DFT results

formula & symmetry & theory & Co–Ge nearest-neighbor distance [angstrom] & V–Co nearest-neighbor distance [angstrom] & Nb–Co nearest-neighbor distance [angstrom] \\
\hline
Co2VNbGe2 & No. 6 & r2SCAN & 2.33 & 2.35 & 2.43 \\